Q: What does r2SCAN meta-GGA give for a ScRe₂/GaN(101̄0) Schottky junction?
A: The interface energy is 0.87 J/m².

Q: What does r2SCAN meta-GGA give for ZrIr2 on AlAs(110)?
A: The interface energy is 0.69 J/m².

Task: estimate the r2SCAN meta-GGA result for a Zr₃Ga₂/AlP(110) Schottky junction.
Answer: interface energy 0.00 J/m²

Q: What does r2SCAN meta-GGA give for a NiSi/Si(110) Schottky junction, with Se segregation?
A: The interface energy is 1.19 J/m².

Q: What does r2SCAN meta-GGA give for an YPb₃/F-terminated diamond(111) Schottky junction?
A: The interface energy is -5.40 J/m².

Task: estimate the r2SCAN meta-GGA result for Ag3Sb on GaN(0001).
Answer: interface energy 1.46 J/m²

Task: estimate the r2SCAN meta-GGA result for a TaGe₂/β-Ga₂O₃(2̄01) Schottky junction.
Answer: interface energy 0.72 J/m²

Task: estimate the r2SCAN meta-GGA result for a Pt₂Si/InAs(110) Schottky junction.
Answer: interface energy 1.03 J/m²

Q: What does r2SCAN meta-GGA give for NbPd3 on ZnO(0001)?
A: The interface energy is 1.30 J/m².

Q: What does r2SCAN meta-GGA give for Ni2B on c-BN(110)?
A: The interface energy is 4.01 J/m².

Q: What does r2SCAN meta-GGA give for TiRu on AlSb(001)?
A: The interface energy is 0.58 J/m².

Q: What does r2SCAN meta-GGA give for an YIr₂/CdZnTe₂(110) Schottky junction?
A: The interface energy is 0.25 J/m².